DFT results

| compound | symmetry | case | functional | remark | result | lab value |
|---|---|---|---|---|---|---|
| Hf2ZrTaO8 | Amm2 | - | PBEsol | doubtful | D(E) averaged from about 0.4 eV below to about 0.4 eV above EF 0.325 states/eV per atom | - |
| YScAlN3 | P3m1 | at the lattice parameters of YScGaN3 | PBE | - | ε(0) 53 | - |
| LaBiAl2O6 | I-42m | - | PBE | - | calculated band gap 2.5 eV | - |
| alpha-V2O5 | Pmmn | P = 2 GPa | PBE+D3(BJ) | - | relative volume change -3.738 % | - |
| NaLiAsPN4 | I-4 | uniaxial strain ε = -1.5% along [001] | PBEsol | - | elastic strain energy 0.646 meV per atom; uniaxial tensile stress (negative in compression) -1.163 GPa | - |
| In3GaN3As | P3m1 | - | r2SCAN | - | lowest optical phonon frequency at Γ (imaginary shown as negative) 35.29 cm^-1 | - |
| ordered CoGe0.25Si0.75 | R3 | +2% uniaxial deformation along [11-20], cell otherwise fixed | PBEsol | - | elastic strain energy 4.729 meV per atom; uniaxial tensile stress (negative in compression) 7.047 GPa | - |
| L11 CuPt | R-3m | - | r2SCAN | - | ρ_calc 15.73 g/cc; mean nearest-neighbor separation 2.649 Å; cell length a 2.717 Å; lattice parameter c 12.81 Å; mean distance d_avg of the 12 nearest atoms from the Cu site 2.683 Å | a = 2.7, c = 12.9 Å (L1_1 (rhombohedral, ordered)); CuPt (hongshiite, R-3m): density 15.63 g/cm³ |